{"formula": "Sr2LaBiO6", "sg": "R-3", "xc": "DFT (r2SCAN)", "elastic constant (C15) [GPa]": -6.2}